First-principles data

Pb3F4Br2 (P-3m1) | PBEsol | cell volume per atom: 23.0 Å³ per atom
Mn<sub>2</sub>HgC (R-3m) | PET-OMat-S (machine-learned potential) | Hill shear modulus: 52.48 GPa | Hill Young's modulus E<sub>H</sub>: 134.5 GPa | C<sub>11</sub>: 192.9 GPa | C<sub>12</sub>: 63.74 GPa | C<sub>13</sub>: 61.65 GPa | C<sub>33</sub>: 164.4 GPa
Sr3Ca3HfO8 (C2/m), +2% uniaxial strain along [001], other dimensions held | HSE06 | calculated direct gap E<sub>g</sub>,dir: 5.379 eV | energy relative to the unstrained structure: 3.138 meV/atom | σ<sub>uniaxial</sub> (tensile > 0): 3.356 GPa
NbW<sub>4</sub>Mo (C2/m) | RPA@r2SCAN | ΔE<sub>f</sub>: -0.05 eV per atom
CaCrF6 (R-3) | PBEsol | ΔE<sub>f</sub>: -3.04 eV per atom
Co<sub>4</sub>AsP<sub>3</sub>Te<sub>4</sub> (Cm) | r2SCAN | DOS within ~0.4 eV of E<sub>F</sub>: 0.226 states/eV per atom
CoAl3 (P63/mmc), +1.5% uniaxial strain along [0001] | LDA | calculated VBM–CBM gap: 0.00 eV
LaCoGe (P4/nmm), -2.25% biaxial strain in the (001) plane | PBEsol+DMFT | calculated VBM–CBM gap: 0.00 eV
W<sub>2</sub>CrMn (Fm-3m) | r2SCAN | cell volume per atom: 13.4 Å³ per atom
P<sub>13</sub>C<sub>2</sub> (R-3m) | PBEsol | cell volume per atom: 16.3 Å³ per atom
La<sub>4</sub>Bi<sub>3</sub>Te (P2/c), +1% biaxial strain in the (100) plane, other dimensions held | HISS | DOS within ~0.4 eV of E<sub>F</sub>: 0.269 states/eV per atom | energy relative to the unstrained structure: 2.732 meV/atom | average of the two in-plane principal stresses (tension taken as positive): 1.194 GPa
LiCa<sub>5</sub>Ag<sub>5</sub>Sn (Imm2) | r2SCAN | calculated VBM–CBM gap: 0.00 eV